Simulation summary

According to HSE06-D3//r²SCAN+rVV10, Zr(NMe2)4 adsorbed on α-cristobalite SiO2(101) with 4.9 F per nm² (molecularly adsorbed at 0.61 per nm²) (remark: not checked against measurements; at best metastable, as a reacted form is lower in r2SCAN+rVV10) has an adsorption energy (negative if bound) of -0.83 eV.
According to HSE06 at r²SCAN's lattice, the C-Mg pair (C_O–Mg_Hf) in ferroelectric orthorhombic hafnium oxide (charge state -1, 3-fold coordinated O site, C1 symmetry) has a bond length C-O (at the defect) of 1.416 Å.
According to HSE06, Pt at the Zr position (Pt_Zr) in monoclinic zirconia (spin-polarized, total moment 2 μB at charge state +2 and 1 μB at charge state +1) (remark: the same atoms are lower as another defect; the host also self-traps holes; such energies were too low in their lab check) has a vertical photoionization energy (hole release from charge +2) of 1.08 eV.
According to PBEsol, the band of the symmetric C-H stretch of CH2 bonded to C and N (2 modes per cell) at the reacting site before the step O-H* + O-SiH2(NEt2)* → (O)2SiH2* + HNEt2 (earlier: SiH2(NEt2)2 binds at O-H and loses NEt2 as HNEt2) on InGaZnO₄ (amorphous, surface OH: 6.9 nm⁻²) (A_cell = 1.2 nm²) (remark: not checked against measurements; one small patch, and a learned potential made the glass; rough, from few k-points) has an infrared intensity (per cell, summed over both in-plane directions) of 47 km/mol.
At the harmonic transition-state theory on optB88-vdW//rev-vdW-DF2 level, the reaction MoCp(CO)2(NO)* → Mo(cyclo[CCHCHCHCH])(CO)2(NO)* + H* on Mo(321) precovered with 1.8 (Cp) per nm² (lateral cell area: 1.67 nm²) (remark: the same calculation in rev-vdW-DF2 missed its lab check on clean surfaces' barriers; an adsorbed state may be short-lived; may be too fast, as any rise to the separated fragments isn't counted) shows a log10 of the forward rate constant in s⁻¹ (200 °C) of 3.6, a log10 of the forward rate constant in s⁻¹ (300 °C) of 5.2 and a log10 of the forward rate constant in s⁻¹ (400 °C) of 6.4.
At the optB88-vdW//rev-vdW-DF2 level, the reaction CH3CH2I* → CH2CH2I* + H* on Rh(111) precovered with 1.3 hfac per nm² (1.57 nm² cell, hfac: hexafluoroacetylacetonate) (remark: the same calculation in rev-vdW-DF2 missed its lab check on clean surfaces' barriers; any barrier to entering the layer is left out; further bonds break past the saddle) shows an energy of the transition state relative to the gas-phase reactant of -0.77 eV.
According to r2SCAN, Mo on Al's site in α-Al2O3 (R-3c) (net spin 1 μB at charge -2 and 0 μB at charge -3) (remark: one charge would lose its carrier to a band) has a mass-weighted displacement ΔQ between the charge states (-2/-3) of 1.10 amu^½ Å and a largest displacement of an atom between the charge states (-2/-3) of 0.08 Å.
At the r2SCAN level, Ag interstitial at the 90° Shockley partial dislocation in silicon (Fd3̄m) (Burgers vector 1/6⟨112⟩, line along ⟨110⟩, glide plane (111), core structure: glide set, with the single-period reconstruction, one defect per 15.4 Å of line) (remark: this method missed its lab check; the clean core has a lower form, which was corrected for) shows a binding energy to the dislocation (positive if they attract, Fermi level 0.08 eV above the valence band) of 0.99 eV and a binding energy to the dislocation (positive if they attract, Fermi level 0.59 eV above the valence band) of 1.08 eV.
At the r²SCAN+rVV10 level, a free-standing (110) film of 6 cation layers cut from rutile (P42/mnm) TiO2 (2×1 cell, bare, doped with 1 Be for Ti and 1 O vacancy per 38 Å² cell, dopants in the outermost cation layer) (remark: this method missed its lab check) shows a segregation energy from the film's middle (negative if favorable) of -0.737 eV per Be.
According to harmonic transition-state theory on r²SCAN+rVV10//rev-vdW-DF2, the elementary step SiH(CH₃)₃* ⟶ Si(CH₃)₃* + H* on an Ir(111) surface precovered with hexafluoroacetylacetonate at 1.9 nm⁻² (1.61 nm² cell, hfac: hexafluoroacetylacetonate) (remark: the same calculation in rev-vdW-DF2 missed its lab check on clean surfaces' barriers; any barrier to entering the layer is left out; may be too fast, as any rise to the separated fragments isn't counted) has a log10 of the reaction probability per collision from the gas (300 °C, if the layer doesn't block it) of 0.0.
According to transition-state theory with Eckart tunneling on ωB97M-V//ωB97X-D3(BJ), the reaction of SiF₃I with HI to form SiF₂I₂ and HF in the gas phase (remark: this method missed its lab check on rates) has a log10 of the reaction probability per collision (100 °C, high-pressure limit) of -28.6, a log10 of the reaction probability per collision (200 °C, high-pressure limit) of -23.3, a log10 of the reaction probability per collision (300 °C, high-pressure limit) of -19.9 and a log10 of the reaction probability per collision (400 °C, high-pressure limit) of -17.5.
At the PBEsol ΔSCF on r²SCAN geometries level, the La-Ta pair (La_Hf–Ta_Hf) in ordered Hf₀.₅Zr₀.₅O₂ (Pc) (polar orthorhombic phase, Hf and Zr in alternate (001) planes, charge 0, atom: O with 1 Ta at 1.88 Å, 1 Zr at 2.22 Å and 1 La at 2.43 Å, 1.9 Å from the defect) (remark: such values missed their lab check) shows a core-level O 1s binding-energy shift (relative to the same site in the perfect crystal) of 0.31 eV and a core-level O 1s binding-energy shift (relative to the mean over O's sites in the perfect crystal) of 0.08 eV.
At the HSE06 on r²SCAN geometries level, an O atom (bonded to 4 In; 3.76 Å from the defect) at interstitial H (charge +1; as a hydroxyl; nearest metals In at 2.4 Å, In at 2.7 Å, In at 2.7 Å, In at 2.8 Å and In at 2.8 Å) in non-crystalline In₂O₃ (remark: such values missed their lab check; a learned potential made the glass) shows a quadrupole coupling C_Q of ¹⁷O of 2.29 MHz.
At the rev-vdW-DF2 level, Co(Me-amd)2 adsorbed on Co/Si-terminated CoSi(100) precovered with 2.6 Me-amd per nm² (1.56 nm² cell, Me-amd: N,N'-dimethylacetamidinate) (remark: the surface itself rearranges; the layer rearranges into a higher form than its reference, and a lower one may exist) shows a net Bader charge on the adsorbate of -1.11 e, a work function change on adsorption of -0.31 eV and a highest harmonic wavenumber of the adsorbate of 3099 cm-1.